DFT results

GaPSc₄Se₂ (P2/m, No. 10) by r2SCAN -> mean Bader effective charge QB of Sc 1.61 e, mean Bader effective charge QB of Ga -1.74 e, mean Bader effective charge QB of P -1.87 e, mean Bader effective charge QB of Se -1.42 e
S₄Se₂Ta₂Ti (P3m1, No. 156) by r2SCAN+rVV10 -> mean Bader effective charge QB of Ti 1.63 e, mean Bader effective charge QB of Ta 1.88 e, mean Bader effective charge QB of Se -0.81 e, mean Bader effective charge QB of S -0.94 e
AlB₂Mg₂Rh₅ (P4/mbm, No. 127) by r2SCAN -> mean Bader effective charge QB of Mg 1.64 e, mean Bader effective charge QB of Rh -1.03 e, mean Bader effective charge QB of Al 1.91 e, mean Bader effective charge QB of B -0.02 e
CuTc₄Ti₅ (P4/mmm, No. 123) by r2SCAN -> mean Bader effective charge QB of Ti 1.29 e, mean Bader effective charge QB of Tc -1.34 e, mean Bader effective charge QB of Cu -1.07 e
C₂₈H₂₆Cl₆N₄Pt (P1̄, No. 2) by r2SCAN+rVV10 -> mean Bader effective charge QB of N -1.33 e, mean Bader effective charge QB of H 0.12 e, mean Bader effective charge QB of Pt 1.09 e, mean Bader effective charge QB of C 0.14 e, mean Bader effective charge QB of Cl -0.46 e
Al₂Cl₈Zn (C2/m, No. 12) by r2SCAN+rVV10 -> mean Bader effective charge QB of Zn 1.24 e, mean Bader effective charge QB of Al 2.46 e, mean Bader effective charge QB of Cl -0.77 e
CaRhSn (Pnma, No. 62) by r2SCAN -> mean Bader effective charge QB of Ca 1.36 e, mean Bader effective charge QB of Rh -1.29 e, mean Bader effective charge QB of Sn -0.08 e
CrO₆TiZr (P4₂nm, No. 102) by r2SCAN+U -> mean Bader effective charge QB of Cr 2.12 e, mean Bader effective charge QB of Zr 2.71 e, mean Bader effective charge QB of Ti 2.42 e, mean Bader effective charge QB of O -1.21 e
C16H21NOTi (P-1) by r2SCAN+rVV10 -> mean Bader effective charge QB of N -1.30 e, mean Bader effective charge QB of H 0.03 e, mean Bader effective charge QB of Ti 1.92 e, mean Bader effective charge QB of C -0.01 e, mean Bader effective charge QB of O -1.17 e
F₇Fe₅O₃ (C2, No. 5) by r2SCAN+U -> mean Bader effective charge QB of Fe 1.84 e, mean Bader effective charge QB of O -1.21 e, mean Bader effective charge QB of F -0.79 e
Cs2Li2HfTe4 (C222) by r2SCAN+rVV10 -> mean Bader effective charge QB of Cs 0.79 e, mean Bader effective charge QB of Li 0.87 e, mean Bader effective charge QB of Hf 1.71 e, mean Bader effective charge QB of Te -1.26 e
Br₂CdFK (P2₁/m, No. 11) by r2SCAN+rVV10 -> mean Bader effective charge QB of K 0.88 e, mean Bader effective charge QB of Cd 1.17 e, mean Bader effective charge QB of Br -0.61 e, mean Bader effective charge QB of F -0.82 e
BeMnRb₂S₄ (Fddd, No. 70) by r2SCAN+rVV10 -> mean Bader effective charge QB of Rb 0.84 e, mean Bader effective charge QB of Be 1.67 e, mean Bader effective charge QB of Mn 1.22 e, mean Bader effective charge QB of S -1.14 e
C₅H₄O₂ (Pna2₁, No. 33) by r2SCAN+rVV10 -> mean Bader effective charge QB of C 0.39 e, mean Bader effective charge QB of H 0.11 e, mean Bader effective charge QB of O -1.20 e
NaO₆TaTe (P3̄1c, No. 163) by r2SCAN -> mean Bader effective charge QB of Na 0.91 e, mean Bader effective charge QB of Ta 3.02 e, mean Bader effective charge QB of Te 3.44 e, mean Bader effective charge QB of O -1.23 e
RuIr2 (P-3m1) by r2SCAN -> mean Bader effective charge QB of Ru 0.24 e, mean Bader effective charge QB of Ir -0.12 e
AsF₇Rb₃ (P4/mbm, No. 127) by r2SCAN -> mean Bader effective charge QB of Rb 0.91 e, mean Bader effective charge QB of As 2.53 e, mean Bader effective charge QB of F -0.75 e
Ni₂PPd (Cmcm, No. 63) by r2SCAN -> mean Bader effective charge QB of Ni 0.17 e, mean Bader effective charge QB of Pd -0.08 e, mean Bader effective charge QB of P -0.26 e
N₂STi₄Zn (P6̄m2, No. 187) by r2SCAN -> mean Bader effective charge QB of Zn -0.95 e, mean Bader effective charge QB of Ti 1.53 e, mean Bader effective charge QB of N -1.92 e, mean Bader effective charge QB of S -1.34 e
Ba₃O₁₃P₄ (P1̄, No. 2) by r2SCAN -> mean Bader effective charge QB of Ba 1.71 e, mean Bader effective charge QB of P 3.86 e, mean Bader effective charge QB of O -1.58 e
C₄H₄Br₂N₂ (P1̄, No. 2) by r2SCAN+rVV10 -> mean Bader effective charge QB of C 0.56 e, mean Bader effective charge QB of H 0.09 e, mean Bader effective charge QB of N -1.28 e, mean Bader effective charge QB of Br -0.01 e
Ge₂La₆Zn (Immm, No. 71) by r2SCAN -> mean Bader effective charge QB of La 0.82 e, mean Bader effective charge QB of Zn -1.65 e, mean Bader effective charge QB of Ge -1.64 e
Nb5Mo4Pt (P4/mmm) by r2SCAN -> mean Bader effective charge QB of Nb 0.74 e, mean Bader effective charge QB of Mo -0.56 e, mean Bader effective charge QB of Pt -1.46 e
AtKO₃ (R3m, No. 160) by r2SCAN -> mean Bader effective charge QB of K 0.87 e, mean Bader effective charge QB of At 2.77 e, mean Bader effective charge QB of O -1.22 e
AsNiO₆Zn₂ (C2/c, No. 15) by r2SCAN+U -> mean Bader effective charge QB of Zn 1.37 e, mean Bader effective charge QB of Ni 1.47 e, mean Bader effective charge QB of As 2.87 e, mean Bader effective charge QB of O -1.18 e
Br₄CsCuK (P2₁/m, No. 11) by r2SCAN+U+rVV10 -> mean Bader effective charge QB of Cs 0.86 e, mean Bader effective charge QB of K 0.85 e, mean Bader effective charge QB of Cu 0.75 e, mean Bader effective charge QB of Br -0.62 e
GaGeSe₅Sr₂ (Cmc2₁, No. 36) by r2SCAN+rVV10 -> mean Bader effective charge QB of Sr 1.51 e, mean Bader effective charge QB of Ga 1.05 e, mean Bader effective charge QB of Ge 0.84 e, mean Bader effective charge QB of Se -0.98 e
K2NpCl7 (C2/c) by r2SCAN+U -> mean Bader effective charge QB of K 0.89 e, mean Bader effective charge QB of Np 2.45 e, mean Bader effective charge QB of Cl -0.60 e
Al₁₂Mg₁₆Mn (R3m, No. 160) by r2SCAN -> mean Bader effective charge QB of Mg 1.39 e, mean Bader effective charge QB of Mn -0.31 e, mean Bader effective charge QB of Al -1.82 e
KLa₂NbO₆ (C2/m, No. 12) by r2SCAN -> mean Bader effective charge QB of K 0.84 e, mean Bader effective charge QB of La 2.16 e, mean Bader effective charge QB of Nb 2.71 e, mean Bader effective charge QB of O -1.31 e
La5Zn2Sn (I4/mcm) by r2SCAN -> mean Bader effective charge QB of La 0.96 e, mean Bader effective charge QB of Zn -1.43 e, mean Bader effective charge QB of Sn -1.95 e
AgBi₂Ca (P4/mmm, No. 123) by r2SCAN+rVV10 -> mean Bader effective charge QB of Ca 1.35 e, mean Bader effective charge QB of Ag -0.24 e, mean Bader effective charge QB of Bi -0.56 e